oxygen on Ba(110) at +1% strain; PET-MAD (a learned potential); adsorption energy E_ads of O at 1/4 monolayer: -6.46 eV; energy of adsorption of additional oxygen from 1/4 up to 1/2 monolayer coverage: -6.27 eV; oxygen adsorption energy for the coverage step from 1/2 to 1 ML: -5.76 eV; O–surface stretching frequency at 1/4 ML: 186 cm⁻¹
O adsorbed on an Al/Mg/Al(111) sandwich structure strained by +10.8%; PET-MAD (a learned potential); adsorption energy E_ads of O at 1/4 monolayer: -5.27 eV; energy of adsorption of additional oxygen from 1/4 up to 1/2 monolayer coverage: -5.65 eV; oxygen adsorption energy for the coverage step from 1/2 to 1 ML: -6.39 eV; O–surface stretching frequency at 1/4 ML: 324 cm⁻¹
chemisorbed oxygen on Pb(111) with +8% lattice strain; r2SCAN (VASP, free layers: 2, layers: 4, spin orbit: False); adsorption energy E_ads of O at 1/4 monolayer: -1.93 eV; work function change at 1/4 ML: 0.035 eV; O–surface stretching frequency at 1/4 ML: 242 cm⁻¹
oxygen on a monolayer of Re on Ru(0001) at -2% strain; BEEF-vdW (VASP, free layers: 2, layers: 6); adsorption energy E_ads of O at 1/4 monolayer: -3.17 eV; energy of adsorption of additional oxygen from 1/4 up to 1/2 monolayer coverage: -3.01 eV; work function change at 1/4 ML: 0.17 eV; O–surface stretching frequency at 1/4 ML: 551 cm⁻¹
oxygen on a monolayer of Hf on Rh on Hf(0001); PET-MAD (a learned potential); adsorption energy E_ads of O at 1/4 monolayer: -7.52 eV; energy of adsorption of additional oxygen from 1/4 up to 1/2 monolayer coverage: -7.09 eV; oxygen adsorption energy for the coverage step from 1/2 to 1 ML: -6.79 eV; O–surface stretching frequency at 1/4 ML: 442 cm⁻¹
chemisorbed oxygen on Hf(0001) with +1.5% lattice strain; HSE06 (VASP, free layers: 2, layers: 6); adsorption energy E_ads of O at 1/4 monolayer: -6.45 eV
chemisorbed oxygen on Cu(111) with +1% lattice strain; the mean of r2SCAN and BEEF-vdW; adsorption energy E_ads of O at 1/4 monolayer: -1.60 eV; energy of adsorption of additional oxygen from 1/4 up to 1/2 monolayer coverage: -0.31 eV; oxygen adsorption energy for the coverage step from 1/2 to 1 ML: 1.11 eV; energy to exchange the top two layers with adsorbed oxygen: 0.00 eV per atom
O/Sc(0001); HSE06 (VASP); adsorption energy E_ads of O at 1/4 monolayer: -6.74 eV; energy of adsorption of additional oxygen from 1/4 up to 1/2 monolayer coverage: -6.68 eV; oxygen adsorption energy for the coverage step from 1/2 to 1 ML: -6.60 eV; work function change at 1/4 ML: -0.26 eV
O adsorbed on an Al/Ir/Al(111) sandwich structure strained by -1%; PET-MAD (a learned potential); adsorption energy E_ads of O at 1/4 monolayer: -5.14 eV; energy of adsorption of additional oxygen from 1/4 up to 1/2 monolayer coverage: -5.66 eV; oxygen adsorption energy for the coverage step from 1/2 to 1 ML: -6.45 eV; O–surface stretching frequency at 1/4 ML: 397 cm⁻¹
O on a monolayer Al skin over a Pt interlayer on Al(111); PET-MAD (a learned potential); adsorption energy E_ads of O at 1/4 monolayer: -5.35 eV; energy of adsorption of additional oxygen from 1/4 up to 1/2 monolayer coverage: -6.08 eV; oxygen adsorption energy for the coverage step from 1/2 to 1 ML: -6.70 eV; O–surface stretching frequency at 1/4 ML: 429 cm⁻¹
O/Y(0001); HSE06 (our DFT code, free layers: 2, layers: 4, vacuum ang: 20); adsorption energy E_ads of O at 1/4 monolayer: -6.61 eV; energy of adsorption of additional oxygen from 1/4 up to 1/2 monolayer coverage: -6.51 eV; oxygen adsorption energy for the coverage step from 1/2 to 1 ML: -6.39 eV; work function change at 1/4 ML: -0.02 eV
oxygen on a monolayer of Ag on Au(111) at +2% strain; r2SCAN (our DFT code, four layers); adsorption energy E_ads of O at 1/4 monolayer: -0.673 eV; work function change at 1/4 ML: 1.06 eV
chemisorbed O on 1 ML Fe/Rh(111); PET-MAD (a learned potential); adsorption energy E_ads of O at 1/4 monolayer: -4.93 eV; energy of adsorption of additional oxygen from 1/4 up to 1/2 monolayer coverage: -4.57 eV; oxygen adsorption energy for the coverage step from 1/2 to 1 ML: -4.03 eV; O–surface stretching frequency at 1/4 ML: 467 cm⁻¹
O/Na(110); PET-MAD (a learned potential); adsorption energy E_ads of O at 1/4 monolayer: -4.13 eV; energy of adsorption of additional oxygen from 1/4 up to 1/2 monolayer coverage: -4.22 eV; oxygen adsorption energy for the coverage step from 1/2 to 1 ML: -4.28 eV; O–surface stretching frequency at 1/4 ML: 257 cm⁻¹
oxygen on Ni(111) at +7% strain; PET-MAD (a learned potential); adsorption energy E_ads of O at 1/4 monolayer: -3.86 eV; energy of adsorption of additional oxygen from 1/4 up to 1/2 monolayer coverage: -3.23 eV; oxygen adsorption energy for the coverage step from 1/2 to 1 ML: -1.83 eV; O–surface stretching frequency at 1/4 ML: 469 cm⁻¹
O adlayer on a monolayer Ta film atop W on Mo(110) under an imposed strain of +2%; r2SCAN (our DFT code); adsorption energy E_ads of O at 1/4 monolayer: -5.18 eV; work function change at 1/4 ML: -0.28 eV